DFT results

r2SCAN+rVV10 predicts that perovskite-type SrTiO3 in which calcium replaces 4 of the strontium atoms in 8 formula units (epitaxial (001) film, in-plane biaxial strain of +2%, single quasirandom supercell in space group Pm, a ≤ b in pseudocubic notation) (remark: not checked against measurements; the perovskite cell's tilts and polarity may come from its cation order; for one orientation of the dopants) has an average inter-octahedral bond angle at the shared anions of 160.4 °. ωB97M-V//ωB97X-D3(BJ) gives gaseous Rh(CO)(PF3) (name: carbonyl(trifluorophosphine)rhodium) (remark: not checked against measurements; spin-contaminated) a vertical ionisation energy (VIE) of 8.09 eV. r2SCAN+rVV10 predicts that one CO molecule in Si27C18O45H54 model of organosilicate glass (SiCOH) with a methyl-to-silicon ratio of 2:3 (static geometry at the minimum-energy site of one simulation cell, centre 2.77 Å from the closest atom of the guest-free glass, closest contact C···H = 2.60 Å) (remark: the glass is a bond-switching model) has a highest harmonic normal-mode frequency of the gas species with the glass network fixed of 2180 cm-1, an ω_harm of the guest (2nd highest mode, fixed host) of 140 cm-1, an ω_harm of the guest (3rd highest mode, fixed host) of 130 cm-1, a rigid-host harmonic frequency ω of guest mode 4 (in descending order of frequency) of 100 cm-1, a rigid-host harmonic frequency ω of guest mode 5 (in descending order of frequency) of 80 cm-1 and a rigid-host harmonic frequency ω of guest mode 6 (in descending order of frequency) of 60 cm-1. optB88-vdW//rev-vdW-DF2 gives C2 adsorbed on Al/Ir-terminated IrAl(110) (remark: the same calculation in rev-vdW-DF2 missed its lab check) an E_f (vs. CH4(g), H2(g)) of 3.53 eV. CCSD(T)//ωB97X-D3(BJ) gives the splitting of a free TaO2Br molecule into neutral TaO2 and Br fragments (remark: not checked against measurements) a bond strength (BDE, 0 K) of 3.91 eV. r²SCAN predicts that an O atom (bonded to 3 In; 3.97 Å from the defect) at an O vacancy holding two H (charge 0; as two H on metals; the missing O was bonded to 2 In, 1 Ga and 1 Zn; nearest metals Zn at 2.0 Å, Ga at 2.4 Å, In at 2.5 Å, In at 2.5 Å and Ga at 3.3 Å) in low-density amorphous InGaZnO4 (4.75 g/cm³) (remark: such values missed their lab check; a learned potential made the glass) has a C_Q(¹⁷O) of 2.88 MHz and an EFG asymmetry parameter η of 0.85. r²SCAN predicts that an In atom (bonded to 5 O; 3.52 Å from the defect) at an O vacancy (charge +2; the missing O was bonded to 2 In and 2 Zn; nearest metals Zn at 2.5 Å, Zn at 2.5 Å, In at 2.5 Å, In at 3.0 Å and Zn at 3.1 Å) in amorphous oxide with a metal composition of In:Ga:Zn = 2:1:3 (remark: such values missed their lab check, which had only other elements; a learned potential made the glass) has a ¹¹⁵In quadrupole coupling C_Q (eQV_zz/h) of -160 MHz and an EFG asymmetry parameter η of 0.65. ωB97M-V//r2SCAN+rVV10 predicts that CF on hydroxylated α-cristobalite SiO2(101) with 4.9 Q3 silanols per nm² (coverage 0.61 per nm², reacted: CHOF (with OH from the surface, on Si)) (remark: the same calculation in r2SCAN+rVV10 missed its lab check; other products may be lower) has an E_ads for reactive adsorption from the gas phase (negative if exothermic) of -1.75 eV. transition-state theory on rev-vdW-DF2//r2SCAN+rVV10 predicts that MoO2Cl2 adsorbed on a full inhibitor layer of hexanethiol (bound by HexSH → C6H13S* + ½ H2; 5.6 per nm²) on bare TiN(100) (1.78 nm² cell, gas at 10 Pa) (remark: not checked against measurements; its electronic state is in doubt; with estimated vibrations) has a log10(equilibrium coverage) of the molecularly adsorbed species at 400 °C, as a fraction of sites and with reactions neglected of -11.1. ωB97X-D3(BJ) gives gaseous ZnCl(acac)⁻ (doublet, anion of: (acetylacetonato)chlorozinc) a zero-point vibrational energy of 3.030 eV. HISS gives an O vacancy near the interface between monoclinic HfO2(001) and amorphous SiO2, HfO2 on top (z = 2.0 Å into a-SiO2 (z = 0 at interface 1), bonding neighbors: 2 Si) (remark: one site in one model; a nearby site is lower; a lower state of another sort isn't counted; the same calculation in HSE06 missed its lab check) a Fermi level above the monoclinic HfO2 VBM at which charge states +2 and 0 have equal formation energy of 4.91 eV. r²SCAN predicts that interstitial Ru in amorphous In2O3 (q = +4, midgap Fermi level, mean over the most stable site in each supercell) (remark: not checked against measurements; a learned potential made the glass; charge or spin leaves the guest in some cells; an electronic state is unsure) has a formation energy with μ_Ru = E(bulk Ru) of -2.02 eV and a solution energy relative to a free Ru atom of -8.30 eV. rev-vdW-DF2//r2SCAN+rVV10 gives an inhibitor layer of benzenethiol (bound by PhSH + NH2* → C6H5S* + NH3) on a-Si3N4 surface bearing 4.3 NH2 groups and 4.3 NH groups per nm² (1.16 nm² supercell) (remark: r2SCAN+rVV10 missed its lab check on layers' densities and losses; one patch of a glass that a learned potential made; the slab has a lower form; this layer may not form) a number of molecules per unit area at saturation (until sites run out or further molecules gain over 0.6 eV less than the first) of 3.4 molecules per nm². ωB97M-V//r2SCAN+rVV10 gives the reaction O-H* + Hf(NMe2)4 → O-Hf(NMe2)3* + HNMe2 (Hf(NMe2)4 = tetrakis(dimethylamido)hafnium) at a full inhibitor layer of (diethylamino)trimethylsilane (bound by SiMe3(NEt2) + H* → SiC3H9* + C4H11N; 2.5 per nm²) on amorphous HfO2 with 6.7 OH/nm² (1.19 nm² supercell) (remark: not checked against measurements; one patch of a glass that a learned potential made; the top may be a constrained point on the way into the layer) a ΔETS (vs. separated reactants) of 0.68 eV, a transition-state energy relative to the adsorbed state of 1.70 eV and a ΔE‡ shift of the TS level by the inhibitor (inhibited − uninhibited, best site on each) of 2.81 eV. r2SCAN+rVV10 gives an O atom (in C6H18N3O3Zr; bonded to C and O) of the adsorbed product of the step O-Zr(NMe2)3* + O3 → O-Zr(NMe2)2(NMeCH2-OOOH)* (earlier: Zr(NMe2)4 binds at O-H and loses NMe2 as HNMe2) on OH-terminated m-ZrO2(-111) (4.5 bridging OH nm⁻²) (adsorption density 0.75 nm⁻²) (remark: the product may have lower forms) a r(O-C) of 1.45 Å, an O–O bond length of 1.47 Å and a height z (z = 0 at the top heavy atom of the adsorbate-free surface) of 1.4 Å. r2SCAN+rVV10 on r2SCAN geometries predicts that interstitial Mo in amorphous Si2N2O (most stable site in each amorphous cell, cell-averaged) (remark: not checked against measurements; a learned potential made the glass; the guest binds to a flaw of the glass in some cells) has a transition level ε(2+/+) measured from the VBM of 0.65 eV and a transition level ε(+/0) measured from the VBM of 1.46 eV. PBEsol on HSE06 geometries gives an oxygen–aluminum divacancy in theta-alumina (charge +2, spin 3/2, on the Al site with 4 O at a mean 1.77 Å and the O site with 3 Al at a mean 1.83 Å, about Cs symmetry, nucleus: O with 3 Al at 1.75 to 1.85 Å, 2.65 Å from the atom with the most spin, mean of 2 alike) (remark: the ground state is unsure) a ¹⁷O isotropic hyperfine coupling constant of -2.14 MHz, an anisotropic ¹⁷O hyperfine coupling constant b (A∥ = a + 2b) of -3.12 MHz, a CQ(¹⁷O) of 3.04 MHz and a net spin within the atom's Voronoi cell of 0.058 electrons. r2SCAN + T-matrix and Boltzmann transport predicts that a substitutional Cu impurity at the Al site in cubic aluminum antimonide (1×10²⁰ cm⁻³ of defects in the -2 charge state, neglecting phonon-carrier scattering) (remark: this method missed its lab check on dopants that give free carriers) has a LTC at 300 K with the defect modelled solely by its mass difference ΔM of 51.2 W/(m K). PBEsol ΔSCF on r2SCAN+rVV10 geometries gives a Cl atom (bonded to 3 Ru of the surface) of adsorbed atomic Cl on H-covered Ru(0001) (θ = 1 ML, fcc sites) (adsorption density 0.99 nm⁻²) a Cl 2p3/2 core-level binding energy relative to EF (calibrated against one experimental peak) of 198.55 eV. scalar-relativistic LDA predicts that a free pair of neutral tantalum and platinum atoms (lowest-lying state found, measured from the free-atom dissociation limit) (remark: not checked against measurements; lacks spin-orbit coupling, which matters here) has an interaction potential at an internuclear distance of 1.8 Å of -2.418 eV and an interaction potential at an internuclear distance of 2 Å of -6.001 eV. scalar-relativistic MP2 gives a free pair of neutral manganese and tantalum atoms (lowest-lying state found, measured from the free-atom dissociation limit) (remark: not checked against measurements; lacks spin-orbit coupling, which matters here; far from CCSD(T), as second order isn't enough) an interaction potential at an internuclear distance of 1.5 Å of -7.328 eV and an interaction potential at an internuclear distance of 1.6 Å of -9.936 eV. r²SCAN gives Ge-doped polar orthorhombic ZrO2 (Pca2₁) with Ge on 6.25% of cation sites (Zr30Ge2O64 SQS supercell, one configuration, matched to the polar phase's (001) plane at 0% biaxial strain, own lowest-energy orientation) (remark: not checked against measurements) an energy above the polar Pca2_1 film of 0.0 meV per formula unit. PBEsol (partly with r2SCAN force constants) + T-matrix and Boltzmann transport gives a substitutional Na impurity at the Ga site in corundum-type gallium oxide (charge state -2, free-carrier scattering neglected, defect concentration 1 × 10²⁰ cm⁻³, directionally averaged) (remark: the same calculation in r2SCAN missed its lab check on dopants that give free carriers; the defect's scattering is probably a little low) a phonon thermal conductivity degradation (T = 300 K) of 6.9 % and a 300 K thermal resistivity rise due to defects of 4.9 m K/kW. ωB97M-V/C-PCM//B3LYP-D4 gives the aqueous oxidation of the Si-Si bond of Si(OSiH3)(SiH3)2-SiH3 (a cluster model of silicon under its native oxide) by H2O2 (3 additional explicit water molecules, 1 M etchant, stepwise oxidation) (remark: this method missed its lab check) an activation free energy at 25 °C (largest rise from the reactants or any earlier minimum) of 120.8 kJ/mol and a log10 of the Eyring rate constant per bond (s⁻¹) at 25 °C and 1 M etchant of -8.4.